DFT results

At the MACE-MPA-0 (machine-learned potential) level, V$_4$MoPt$_5$ (110) (P4/mmm, #123) (5.7 Å thick) shows a specific surface energy of 2.43 J/m2.